Simulation summary

cubic TaPb2ScO6 was studied in r2SCAN, where its calculated bandgap equals 3.07 eV.
Within r²SCAN0, rhombohedral Ga4Al3P6As (R3m) is found to have a calculated bandgap of 2.68 eV.